Simulation summary

ωB97M-V/SMD//B3LYP-D4 with no outer waters run on monoanion [CdF₃(H₂O)₂]⁻ in water solution, distorted trigonal bipyramidal, singlet finished: IAO partial charge of Cd = 1.61 e, average F ligand charge (IAO) = -0.88 e, average net charge per water ligand from IAO population analysis = 0.01 e, most positive H atomic charge (IAO) = 0.429 e
ωB97M-V/SMD//B3LYP-D4 with no outer waters run on aqueous [Cd(C₂H₃N₃)(H₂O)₅]²⁺ ion, octahedral, singlet, ligand bound by 1 ring N, protonated at ring N; ligand, in any protonation state: 1,2,4-triazole finished: IAO partial charge of Cd = 1.58 e, intrinsic atomic orbital charge on the 1,2,4-triazole ligand = 0.11 e, average net charge per water ligand from IAO population analysis = 0.06 e, most positive H atomic charge (IAO) = 0.432 e
ωB97M-V/SMD//B3LYP-D4 with no outer waters run on [CdF₄]²⁻(aq), tetrahedral geometry, singlet state finished: IAO partial charge of Cd = 1.61 e, average F ligand charge (IAO) = -0.90 e
ωB97M-V/SMD//B3LYP-D4 with no outer waters run on [Cd(C₆H₄N₃)(H₂O)₅]+ in water, octahedral, singlet, ligand bound by 1 ring N; ligand, in any protonation state: benzotriazole finished: IAO partial charge of Cd = 1.57 e, intrinsic atomic orbital charge on the benzotriazole ligand = -0.79 e, average net charge per water ligand from IAO population analysis = 0.04 e, most positive H atomic charge (IAO) = 0.431 e
ωB97M-V/SMD//B3LYP-D4 with no outer waters run on [Cd(C₂O₄)(H₂O)₄] dissolved in water, octahedral, singlet, ligand bound by 2 carboxyl O; ligand, in any protonation state: oxalate finished: IAO partial charge of Cd = 1.59 e, intrinsic atomic orbital charge on the oxalate ligand = -1.83 e, average net charge per water ligand from IAO population analysis = 0.06 e, most positive H atomic charge (IAO) = 0.432 e
ωB97M-V/SMD//B3LYP-D4 with no outer waters run on aqueous [Cd(C₂H₇NO)(H₂O)₄]²⁺ ion, octahedral, singlet, ligand bound by 1 alcohol OH and 1 amine N, protonated at coordinated alcohol O; ligand, in any protonation state: ethanolamine finished: IAO partial charge of Cd = 1.57 e, intrinsic atomic orbital charge on the ethanolamine ligand = 0.18 e, average net charge per water ligand from IAO population analysis = 0.06 e, most positive H atomic charge (IAO) = 0.434 e
ωB97M-V/SMD//B3LYP-D4 with no outer waters run on aqueous [Cd(C3H3N2)(H2O)5]⁺, octahedral, singlet, ligand bound by 1 ring N; ligand, in any protonation state: pyrazole finished: IAO partial charge of Cd = 1.56 e, intrinsic atomic orbital charge on the pyrazole ligand = -0.73 e, average net charge per water ligand from IAO population analysis = 0.03 e, most positive H atomic charge (IAO) = 0.431 e